Formula	Space group	Method	Result	lab value
Na2PtAs2	Cmcm	r2SCAN+rVV10	ρ 5.92 g/cm^3; cohesive energy (E_coh) 3.40 eV atom⁻¹; total DOS at the Fermi energy 0.251 per eV per atom	-
Te2SeO7	Pmn21	r2SCAN+rVV10	ρ 4.92 g/cm^3; decomposition energy (negative if stable) 37 meV per atom; cohesive energy (E_coh) 3.70 eV atom⁻¹	density = 4.85 g/cm³ (X-ray diffraction)
Ca2AlVO6	C2/m	r²SCAN	ρ 4.11 g/cm^3; decomposition energy (negative if stable) 49 meV per atom; cohesive energy (E_coh) 6.06 eV atom⁻¹	-
ZnBe2(BO3)2	P-1	r2SCAN+rVV10	ρ 3.65 g/cm^3; decomposition energy (negative if stable) 57 meV per atom; cohesive energy (E_coh) 6.12 eV atom⁻¹	-